1. NiSi in Pmmn, Sb substituting for Si, 1 in 16: r²SCAN+SOC (remark: doubtful: it includes the strain energy of another functional's geometry) ΔE_sub 2.4 eV
2. ordered Tl2CSe0.5S2.5 in C2, no. 5: HSE theoretical E_gap 2.5 eV
3. MgY2HfO6 in P21/c, no. 14, P_O (site 3 of 3), substituted fraction x = 1/24: HSE lattice constant a 5.406 angstrom, lattice parameter b 5.607 angstrom, cell length c 9.853 angstrom, mean distance between the dopant and its 4 nearest neighbours 2.554 angstrom, per-atom volume change ΔV/V_0 5.296 %
4. La2YGa3N6 in C2, no. 5: SOGGA volume per atom 14 Å^3/atom
5. ordered Ge0.125Si0.875 in I-42m, no. 121: GFN1-xTB (tight binding) theoretical width of the largest electronic gap close to E_F 0.303 eV, theoretical energy gap between occupied and unoccupied states 0.303 eV
6. Ti4RuAlN2 in P-6m2, (11-20) surface, 5.9 Å film: HSE (remark: doubtful: it includes the strain energy of another functional's geometry) E_surf 2.4 J m-2
7. Pd (palladium) in R-3m, no. 166, (0001) face, 20.4-Å-thick slab: MS1 E_surf 1.4 J m-2 [lab value: Pd (fcc, Fm-3m): mean surface energy 2.1 J/m²]
8. Sb6SeS5 in P1, no. 1: PET-MAD-S 1.6 (machine-learned potential) (remark: doubtful: it includes the strain energy of another functional's geometry) E_form -0.1 eV atom⁻¹